Calculated properties

With HISS, we obtain for In4AlN3Sb2 (Imm2) an atomic volume of 21 A^3/atom.
With MACE-MPA-0 (machine-learned potential), we obtain for AlB2P2As (Imm2) an atomic volume of 15 A^3/atom.